Computed values

formula  space group  case  theory  remark  result
Ni2PdP  -  (010)-oriented film, about 8 Å thick (on the ordered crystal's own axes)  GGA-PBEsol  -  density of states within about 0.2 eV of the Fermi energy 0.634 states/eV per atom
Zr2VN3  Immm  (010) surface, 8.9 Å film  GGA-PBEsol  -  density of states within about 0.2 eV of the Fermi energy 0.545 states/eV per atom
monoclinic HfSbTe4  C2/m, no. 12  2D form, 2 layers  r2SCAN+rVV10  -  density of states within about 0.2 eV of the Fermi energy 0.365 states/eV per atom
tetragonal Mo2WO6  P42/mnm, no. 136  (001)-oriented surface, 8.1 Å film  r2SCAN+rVV10  -  density of states within about 0.2 eV of the Fermi energy 0.347 states/eV per atom
TaSn3S2Se6  P2/m  sheet, 2 layers  TM  -  density of states within about 0.2 eV of the Fermi energy 0.157 states/eV per atom
tetragonal Nb3Ge2  P4/mbm, no. 127  (100)-oriented surface, 3.4 Å film  HSE03  -  density of states within about 0.2 eV of the Fermi energy 0.741 states/eV per atom
monoclinic Cu3Ag4  C2/m, no. 12  -  GGA-PBEsol  -  density of states within about 0.2 eV of the Fermi energy 0.280 states/eV per atom
RuB2 (ruthenium diboride)  -  (110)-oriented film, about 7 Å thick  GGA-PBEsol  -  density of states within about 0.2 eV of the Fermi energy 0.348 states/eV per atom
orthorhombic Mg2Sr3Ba3  Immm, no. 71  -  r²SCAN  -  density of states within about 0.2 eV of the Fermi energy 1.088 states/eV per atom
cubic InFe2Nb  Fm-3m, no. 225  (110)-oriented surface, 4.3 Å film  r²SCAN  -  density of states within about 0.2 eV of the Fermi energy 1.012 states/eV per atom; spin polarization ratio near the Fermi energy -8.88 %; maximum atom-resolved spin moment 2.798 μB
Ag2Te3  Immm  (010) surface, 8.7 Å film  HSE  -  density of states within about 0.2 eV of the Fermi energy 0.245 states/eV per atom
L12 Pt3Zr  -  (111)-oriented surface, 9.2 Å film  r²SCAN  doubtful  density of states within about 0.2 eV of the Fermi energy 0.475 states/eV per atom
tetragonal Pd7LaAs2  I4/mmm, no. 139  (100)-oriented surface, 8.3 Å film  N12  -  density of states within about 0.2 eV of the Fermi energy 0.444 states/eV per atom
rhombohedral Sn6CuCo  R-3, no. 148  -  BEEF-vdW  -  density of states within about 0.2 eV of the Fermi energy 0.565 states/eV per atom
tetragonal Bi4SnSc5  I4/m, no. 87  (110)-oriented surface, 6.6 Å film  HSE  -  density of states within about 0.2 eV of the Fermi energy 0.457 states/eV per atom
trigonal In2Ti6O  P-3m1, no. 164  (10-10)-oriented surface, 15.2 Å film  r²SCAN  -  density of states within about 0.2 eV of the Fermi energy 1.084 states/eV per atom